SnZnMgO4 in Imma | r²SCAN | calculated E_g^dir: 2.81 eV
Cu2Cd3P10 in R3m | HSE06 | calculated E_g^dir: 1.71 eV | calculated E_g (with SOC): 1.52 eV
olivine magnesium orthogermanate | HSE06 | calculated E_g^dir: 5.50 eV | density ρ: 4.03 g cm⁻³ | formation energy ΔE_cp relative to the most competing phases: 12 meV atom⁻¹ [expt.: density = 4.029 g/cm³ (olivine, single crystal, 298 K); Mg2GeO4 (spinel, Fd-3m): optical gap = 5.1 eV (film, spectroscopic ellipsometry)]
BiLaOSe2 in P4/nmm | HSE06 | calculated E_g^dir: 1.03 eV | calculated E_g (with SOC): 0.44 eV